formula  space group  case  theory  result
GeSi2O6  C222  at 6 GPa  DFT-PBEsol  distance from Ge to its farthest first-shell neighbor 1.719 Å; volumetric strain -4.892 %
AgCu2Ge  Pm  -3% axial strain in the [010] direction  DFT-r2SCAN  distance from Ge to its farthest first-shell neighbor 3.198 Å; mean strain normal to the load axis 1.503 %
SnSi3Ge4  Amm2  -  DFT-PBE  distance from Ge to its farthest first-shell neighbor 2.612 Å
SnSiGe  Cm  (100) plane strained biaxially by +1.6%  DFT-PBE  distance from Ge to its farthest first-shell neighbor 2.701 Å; out-of-plane strain normal to (100) -0.696 %
ZnGeCSe  I2_12_12_1  (100) plane strained biaxially by +4.5%  DFT-PBEsol  distance from Ge to its farthest first-shell neighbor 1.978 Å; out-of-plane strain normal to (100) -5.321 %
PtGe2 (platinum digermanide)  Pnnm  (001) plane strained biaxially by +2%  DFT-r2SCAN  distance from Ge to its farthest first-shell neighbor 2.574 Å; out-of-plane strain normal to (001) -2.494 %
Ge5C3  Cm  +3% biaxial strain in the (001) plane  DFT-PBEsol  distance from Ge to its farthest first-shell neighbor 2.415 Å; out-of-plane strain normal to (001) -2.164 %
Ti4Nb4Si5Ge3  Pm  -1.5% axial strain in the [100] direction  DFT-PBEsol  distance from Ge to its farthest first-shell neighbor 3.112 Å; mean strain normal to the load axis 0.640 %